HSE06 predicts that the (110) surface of TaW [#227] (9.1-Å-thick slab) has a density of states within about 0.2 eV of the Fermi level of 0.655 states/eV per atom. r2SCAN gives the (11-20) surface of Co2AgCu [#160] (6.5-Å-thick slab) a density of states within about 0.2 eV of the Fermi level of 0.556 states/eV per atom, a spin polarisation near the Fermi level of -50.25 % and a largest spin moment on one atom of 2.113 μB. r2SCAN predicts that the (100) surface of Nb3Al2 [#127] (17.4-Å-thick slab) has a density of states within about 0.2 eV of the Fermi level of 0.579 states/eV per atom. r2SCAN gives the (10-10) surface of LaRhIn [P-62m] (19.6 Å film) a density of states within about 0.2 eV of the Fermi level of 0.684 states/eV per atom. AM05 gives the (10-10) surface of MgHfSn2 [#166] (8.6-Å-thick slab) a density of states within about 0.2 eV of the Fermi level of 0.447 states/eV per atom. r2SCAN gives the (101) surface of Sc3Au2Cu [#123] (12.6-Å-thick slab) a density of states within about 0.2 eV of the Fermi level of 0.608 states/eV per atom. rev-vdW-DF2 predicts that the (101) surface of Sr2Cu6As5 [#139] (12.4-Å-thick slab) (remark: doubtful: the cells may differ in a second way, such as a distortion that only some of them made, so their differences needn't come from the stated change) has a density of states within about 0.2 eV of the Fermi level of 0.345 states/eV per atom. HISS+SOC gives a 2D sheet of TaSn2PtSe8 [#6] (1-layer) a density of states within about 0.2 eV of the Fermi level of 0.191 states/eV per atom.